First-principles data

compound & symmetry & theory & shear modulus [GPa] & Young's modulus [GPa] \\
\hline
rhombohedral Cr2Al3Co3O12 & R3, no. 146 & r2SCAN+U & 149.4 & 371 \\
rhombohedral ReIrO6 & R-3, no. 148 & DFT-r2SCAN & 94.1 & 190 \\
Ti3ZnGa2Al4 & Cmmm & DFT-r2SCAN & 82 & 199 \\
tetragonal Ga5Cu2Hf & I4/mmm, no. 139 & DFT-r2SCAN & 41 & 111 \\